Computed values

* K5AuI4 (space group I4/mmm): perturbation theory (r²SCAN) optical dielectric constant (AMSET input) 3.0
* HfSnO4 (space group P2/c), temperature: 600, bands: hse06, carriers: electrons, doping: 19: perturbation theory (r²SCAN) optical dielectric constant (AMSET input) 4.2
* kesterite CZGS (space group I-4), temperature: 600, bands: hse06, carriers: electrons, doping: 19: perturbation theory (r²SCAN) optical dielectric constant (AMSET input) 8.2
* ScNbPd2Sn2 (space group R3m): perturbation theory (r²SCAN) optical dielectric constant (AMSET input) 20.7
* B (space group Pnnm): perturbation theory (r²SCAN) optical dielectric constant (AMSET input) 11.2
* 3C-gallium(III) phosphide: perturbation theory (r²SCAN) optical dielectric constant (AMSET input) 9.4
* PbCu2O2 (space group C2/c): perturbation theory (r²SCAN) optical dielectric constant (AMSET input) 8.0
* zinc blende beryllium selenide: perturbation theory (r²SCAN) optical dielectric constant (AMSET input) 5.6
* ordered In0.875Ga0.125P (space group F-43m): perturbation theory (r²SCAN) optical dielectric constant (AMSET input) 9.7
* CdAlBiTe (space group R3m), temperature: 900, bands: hse06, carriers: electrons, doping: 19: perturbation theory (r²SCAN) optical dielectric constant (AMSET input) 11.5
* CaPb3Te4 (space group R-3m), temperature: 600, bands: hse06, carriers: holes, doping: 19: perturbation theory (r²SCAN) optical dielectric constant (AMSET input) 14.3
* BeSnSb2 (space group I-42d): perturbation theory (r²SCAN) optical dielectric constant (AMSET input) 14.0